First-principles data

crystal  symmetry  system  functional  remark  result  lab value
AuCu4  Immm  (010) surface, 5.3 Å film  r2SCAN+D4  -  E<sub>surf</sub> 1.83 J/m^2  Cu0.8Au0.2 (alloy): mean surface energy = 1.16 J/m² (1123 K)
lanthanum yttrium antimonide La<sub>2</sub>YSb<sub>2</sub>  P4/mbm  -  HSE06  -  average DOS within approximately ±0.2 eV of the Fermi level 0.836 states/eV per atom  -
Ti<sub>3</sub>IrRh<sub>2</sub> intermetallic  P4/mmm  (110) face, 8.2 Å thick film  HISS  doubtful: it includes the strain energy of another functional's geometry  E<sub>surf</sub> 2.21 J/m^2  -
SrSiO3  Pm-3m  Cd substituting for Si, 1 in 8  HSE06  -  calculated gap between the highest occupied and lowest unoccupied levels 2.070 eV; total magnetization of the cell 2 μB; largest local magnetic moment (spin contribution) 0.473 μB  -